1. LuScCu2O2Se2 (space group P4mm): DFT-PBEsol (remark: doubtful) static permittivity 27.1
2. C4H6O2Te2 (space group P-1): r²SCAN+D4 static permittivity 4.6
3. ScAsO3 (space group R3m): r²SCAN+D3(BJ) static permittivity 9.2
4. K2GeF6 (space group P-3m1), -1.2% isotropic strain within the (0001) plane: DFT-PBEsol static permittivity 7.0